DFT results

Q: What does r²SCAN+U give for Rb2MnU3O11 (R-3c)?
A: The effective density of states at the valence band edge at room temperature is 1.7e+20 cm⁻³, the energy separation to the next valence band of the same spin is 0.00 eV and the energy distance to the opposite-spin VBM is 0.43 eV.

Q: What does r²SCAN+U give for strontium silver nickel fluoride (SrAg2NiF6) (P21/c)?
A: The effective density of states at the valence band edge at room temperature is 8.1e+20 cm⁻³, the energy separation to the next valence band of the same spin is 0.00 eV and the energy distance to the opposite-spin VBM is 0.01 eV.

Q: What does r²SCAN+U give for VOF2 (P1)?
A: The effective density of states at the valence band edge at room temperature is 5.8e+20 cm⁻³, the energy separation to the next valence band of the same spin is 0.02 eV and the energy distance to the opposite-spin VBM is 1.74 eV.

Q: What does r2SCAN give for BaCu(CO3)F2 (P63/m)?
A: The effective density of states at the valence band edge at room temperature is 5.2e+20 cm⁻³, the energy separation to the next valence band of the same spin is 0.00 eV and the energy distance to the opposite-spin VBM is 0.48 eV.

Task: estimate the r²SCAN+U result for sodium indium vanadium fluoride (Na2InVF8) (Cmmm).
Answer: effective density of states at the valence band edge at room temperature 1.3e+21 cm⁻³ and energy separation to the next valence band of the same spin 0.56 eV

Task: estimate the r²SCAN+U result for NiW3(PO4)6 (P1).
Answer: effective density of states at the valence band edge at room temperature 5e+20 cm⁻³, energy separation to the next valence band of the same spin 0.27 eV and energy distance to the opposite-spin VBM 1.12 eV

Task: estimate the r²SCAN+U+rVV10 result for MnF3·3H2O (P21/c).
Answer: effective density of states at the valence band edge at room temperature 1.1e+21 cm⁻³, energy separation to the next valence band of the same spin 0.00 eV and energy distance to the opposite-spin VBM 1.71 eV

Q: What does r²SCAN+U give for lithium strontium tungsten fluoride (LiSrWF8) (I-4)?
A: The effective density of states at the valence band edge at room temperature is 1.4e+21 cm⁻³, the energy separation to the next valence band of the same spin is 2.37 eV and the energy distance to the opposite-spin VBM is 2.46 eV.

Q: What does r²SCAN+U give for magnesium titanium oxide (MgTi4O8) (P1)?
A: The effective density of states at the valence band edge at room temperature is 3.7e+20 cm⁻³, the energy separation to the next valence band of the same spin is 0.08 eV and the energy distance to the opposite-spin VBM is 0.06 eV.

Q: What does r2SCAN give for KPu(AsO4)2 (C2/m)?
A: The effective density of states at the valence band edge at room temperature is 9.6e+19 cm⁻³, the energy separation to the next valence band of the same spin is 0.22 eV and the energy distance to the opposite-spin VBM is 0.39 eV.

Q: What does r2SCAN give for barium copper aluminum fluoride (Ba2CuAlF9) (P21)?
A: The effective density of states at the valence band edge at room temperature is 5.5e+20 cm⁻³, the energy separation to the next valence band of the same spin is 0.00 eV and the energy distance to the opposite-spin VBM is 0.69 eV.

Q: What does r²SCAN+U+rVV10 give for thallium yttrium chromium chloride (TlYCrCl6) (C2)?
A: The effective density of states at the valence band edge at room temperature is 5.9e+20 cm⁻³, the energy separation to the next valence band of the same spin is 0.89 eV and the energy distance to the opposite-spin VBM is 1.58 eV.

Q: What does r²SCAN+rVV10 give for Cs2RhCl4F2 (C2/m)?
A: The effective density of states at the valence band edge at room temperature is 5.7e+20 cm⁻³, the energy separation to the next valence band of the same spin is 0.00 eV and the energy distance to the opposite-spin VBM is 0.22 eV.

Q: What does r²SCAN+U give for UV2O6 (P42/mnm)?
A: The effective density of states at the valence band edge at room temperature is 3.5e+20 cm⁻³, the energy separation to the next valence band of the same spin is 0.00 eV and the energy distance to the opposite-spin VBM is 1.77 eV.

Task: estimate the r²SCAN+U result for BaVO3 (Cm).
Answer: effective density of states at the valence band edge at room temperature 2.8e+20 cm⁻³, energy separation to the next valence band of the same spin 0.00 eV and energy distance to the opposite-spin VBM 1.75 eV

Q: What does r²SCAN+U give for Na14Mn2O9 (P-3)?
A: The effective density of states at the valence band edge at room temperature is 2.5e+21 cm⁻³, the energy separation to the next valence band of the same spin is 0.00 eV and the energy distance to the opposite-spin VBM is 1.21 eV.

Q: What does r²SCAN+rVV10 give for C12H8Cl2CoN4 (Fdd2)?
A: The effective density of states at the valence band edge at room temperature is 8e+20 cm⁻³, the energy separation to the next valence band of the same spin is 0.00 eV and the energy distance to the opposite-spin VBM is 0.22 eV.

Task: estimate the r²SCAN+U result for cerium aluminum vanadium oxide (Ce2AlVO6) (P21/c).
Answer: effective density of states at the valence band edge at room temperature 4.4e+20 cm⁻³, energy separation to the next valence band of the same spin 0.00 eV and energy distance to the opposite-spin VBM 2.66 eV

Task: estimate the r2SCAN result for sodium beryllium oxide (Na3BeO3) (P21/c).
Answer: effective density of states at the valence band edge at room temperature 1.2e+21 cm⁻³, energy separation to the next valence band of the same spin 0.00 eV and energy distance to the opposite-spin VBM 0.21 eV

Q: What does r2SCAN give for orthorhombic Eu2TiO5?
A: The effective density of states at the valence band edge at room temperature is 2.5e+20 cm⁻³, the energy separation to the next valence band of the same spin is 0.00 eV and the energy distance to the opposite-spin VBM is 0.89 eV.

Q: What does r2SCAN give for Ac2Pu2O7 (Fd-3m)?
A: The effective density of states at the valence band edge at room temperature is 7.4e+20 cm⁻³, the energy separation to the next valence band of the same spin is 0.00 eV and the energy distance to the opposite-spin VBM is 0.33 eV.

Task: estimate the r²SCAN+U result for gallium uranium chloride (GaUCl5) (C2/c).
Answer: effective density of states at the valence band edge at room temperature 6.9e+19 cm⁻³, energy separation to the next valence band of the same spin 0.02 eV and energy distance to the opposite-spin VBM 0.42 eV

Q: What does r²SCAN+U give for potassium titanium oxide (K3Ti8O17) (Cm)?
A: The effective density of states at the valence band edge at room temperature is 5e+20 cm⁻³ and the energy separation to the next valence band of the same spin is 2.91 eV.

Task: estimate the r²SCAN+rVV10 result for ordered GdI0.5Cl2.5 (Pm).
Answer: effective density of states at the valence band edge at room temperature 1.9e+20 cm⁻³, energy separation to the next valence band of the same spin 0.10 eV and energy distance to the opposite-spin VBM 0.02 eV